We ran HSE06 ΔSCF on r²SCAN+rVV10 geometries on an N atom (in a molecule with no bond to the surface; bonded to 2 C; accepting an H bond from O) of intact adsorbed 1,2,4-triazole on α-cristobalite SiO2(101) with 4.9 single silanols per nm² (coverage 0.61 per nm²) (remark: its lab check passed, but had no case like this) and found that its N 1s BE (vs. E_vac of the adsorbate-free surface, one-point calibration to experiment) is 405.49 eV.